Calculated properties

Calculations on a (110)-oriented In3TaTe4 surface in I-43m with DFT-r2SCAN (remark: may be polar) yield a surface energy of 0.31 J/m2.
Calculations on Dy3Ni6Al2 in Im-3m with DFT-r2SCAN yield a G of 57 GPa and a modulus of elasticity of 145 GPa.
Calculations on Sm2SnSb in R-3m with DFT-r2SCAN (remark: 4f moments left out) yield a total magnetic moment per atom of 0.00 μB per atom.
Calculations on Si15O8N14 in Cmc2_1 with DFT-HSE06 yield a theoretical electronic band gap of 1.41 eV.
With DFT-r2SCAN, we obtain for Mg2GaO2(BO3) in Pbam an atomic volume of 9.3 Å3/atom.
Calculations on Ba6Mo5O20(AsO4) in P-1 with DFT-r2SCAN yield a bulk modulus of 63 GPa.
With r²SCAN+rVV10, we obtain for Ba2TiGeO6 in Pm-3m a G of 124 GPa and a modulus of elasticity of 304 GPa.
With DFT-r2SCAN, we obtain for a (0001)-oriented Ti3Ga2B4 surface in P-3m1 a work function of 4.39 eV.
With DFT-r2SCAN, we obtain for In4Ga2O9 in Cmcm a crystal density of 6.79 g/cm³, a decomposition energy ΔEd (compound minus competing phases) of 20 meV/atom and an atomisation energy per atom of 4.63 eV per atom.
Calculations on the (11-2) surface of MnAg3Au2 in C2/m (slab: large) with DFT-r2SCAN yield a r2SCAN-calculated hydrogen adsorption energy ΔE_H of 0.06 eV, an adsorption energy of CO calculated with the r²SCAN functional of -0.67 eV and an E_ads(H) − E_ads(CO) (r²SCAN) of 0.73 eV.
With DFT-r2SCAN, we obtain for the (101) surface of K2(NO2)(NO3) in P21/m a valence band maximum below the vacuum level of 5.19 eV.
Calculations on vaterite-type yttrium borate in C2/c (carriers: electrons) with DFT-HSE06 yield a minimum vertical separation between the two lowest conduction bands near the CBM (HSE06, up to 5 eV) of 0.11 eV.